First-principles data

Task: estimate the PET-OMat-S (machine-learned potential) result for In₄PBiSb₂ (space group Pmm2).
Answer: G_VRH 18.98 GPa, Hill-averaged Young's modulus 48.92 GPa, Poisson's ratio (Voigt–Reuss–Hill average) 0.289, isotropic aggregate VP 3.364 km s⁻¹, shear sound speed (polycrystalline) 1.834 km s⁻¹ and ΘD (elastic) 186.8 K